Computed values

1. melt-quenched amorphous InGaZnO4 (quench rate 3 K/ps), O atom (bonded to 1 Ga and 2 Zn; 2.56 Å from the defect) at interstitial H (charge -1; as H on metal; nearest metals Ga at 1.6 Å, Zn at 1.8 Å, Zn at 2.5 Å, Ga at 2.6 Å and Zn at 2.7 Å): r²SCAN (remark: not checked against measurements; a learned potential made the glass; usually not the lowest form at this charge; without the cell's charged background, about 0.2 eV higher per unit of positive charge; with the core hole its sign may differ) initial-state chemical shift of the O 1s binding energy from its mean in the defect-free film -0.49 eV, initial-state O 1s core-level shift (CLS) from the same atom's binding energy in the pristine structure -0.24 eV
2. non-crystalline In–Ga–Zn oxide with [In]:[Ga]:[Zn] = 4:1:1, O atom (bonded to 1 In, 1 Ga and 2 Zn; 2.82 Å from the defect) at an O vacancy holding one H (charge -1; as H on metal; the missing O was bonded to 2 In, 1 Ga and 1 Zn; nearest metals Zn at 1.8 Å, In at 1.8 Å, Zn at 2.5 Å, In at 2.7 Å and In at 3.5 Å): r²SCAN (remark: not checked against measurements; a learned potential made the glass; it may ionize in a larger cell; metals trap two of the electrons, and in HSE06 such forms are almost never as stable as charge +1; without the cell's charged background, about 0.2 eV higher per unit of positive charge; with the core hole its sign may differ) initial-state chemical shift of the O 1s binding energy from its mean in the defect-free film -0.16 eV, initial-state O 1s core-level shift (CLS) from the same atom's binding energy in the pristine structure -0.04 eV
3. non-crystalline In–Ga–Zn oxide with [In]:[Ga]:[Zn] = 3:1:1, O atom (bonded to 2 In and 1 Ga; 3.55 Å from the defect) at an O vacancy holding one H (charge -1; as H on metal; the missing O was bonded to 2 In and 2 Zn; nearest metals Ga at 1.6 Å, In at 1.6 Å, Zn at 2.1 Å, Ga at 3.2 Å and Zn at 3.4 Å): r²SCAN (remark: not checked against measurements; a learned potential made the glass; it may ionize in a larger cell; metals trap two of the electrons, and in HSE06 such forms are almost never as stable as charge +1; without the cell's charged background, about 0.2 eV higher per unit of positive charge; with the core hole its sign may differ) initial-state chemical shift of the O 1s binding energy from its mean in the defect-free film 0.20 eV, initial-state O 1s core-level shift (CLS) from the same atom's binding energy in the pristine structure -0.06 eV
4. non-crystalline In–Ga–Zn oxide with [In]:[Ga]:[Zn] = 5:1:3, O atom (of a hydroxyl; neighbours Zn at 2.07 Å (which has 4 O), In at 2.19 Å (6 O), In at 2.29 Å (6 O); H at 0.987 Å; 0.99 Å from the defect) at interstitial H (charge -1; as a hydroxyl; nearest metals Zn at 2.4 Å, Zn at 2.4 Å, In at 2.7 Å, In at 2.7 Å and Ga at 2.7 Å): r²SCAN (remark: not checked against measurements; a learned potential made the glass; it may ionize in a larger cell; metals trap two of the electrons, and in HSE06 such forms are almost never as stable as charge +1; without the cell's charged background, about 0.2 eV higher per unit of positive charge; with the core hole its sign may differ) initial-state chemical shift of the O 1s binding energy from its mean in the defect-free film 1.24 eV, initial-state O 1s core-level shift (CLS) from the same atom's binding energy in the pristine structure 0.99 eV